First-principles data

compound & system & functional & remark & result \\
\hline
a Si dangling bond (backed by two C and one N) near the interface of nitrided SiO2 on 4H-SiC(11-20) & 0.6 Å into the 4H-SiC from interface 1, total charge 0, reaction: Si• + HCl → Si-Cl + H & LC-ωPBE & one path at one site in one model; the start is hardly a minimum; the reactants have a lower arrangement; not checked against measurements & energy of the initial state with respect to the neutral dangling bond plus free HCl 0.99 eV \\
unsaturated Si bond (backing atoms Ge, Ge, Si) in the vicinity of the boundary between HfO₂/SiO₂ and Si₀.₇₅Ge₀.₂₅(001) constrained to the Si in-plane lattice parameter & 0.6 Å into the Si0.75Ge0.25 from interface 4, the lower (001) face of Si0.75Ge0.25 against SiO2, total charge 0, reaction: Si• + HCl → Si-Cl + H & r2SCAN+rVV10 & one path at one site in one model; the released atom ends up bonded, not free; not checked against measurements & energy of the initial state with respect to the neutral dangling bond plus free HCl 0.81 eV; final-state energy on the reaction path, measured from the unreacted neutral dangling bond and isolated HCl 0.37 eV; energy of the separated products relative to the separated reactants 1.11 eV \\